First-principles data

r²SCAN predicts that the Mo_i defect in ordered In0.25Al0.75P in P-43m (an ordered alloy) has a distance between Mo and its nearest neighbor Al in the +3 charge state of 2.64 Å, a distance between Mo and its nearest neighbor Al in the +2 charge state of 2.56 Å, a distance between Mo and its nearest neighbor Al in the +1 charge state of 2.53 Å and a distance between Mo and its nearest neighbor Al in the 0 charge state of 2.51 Å.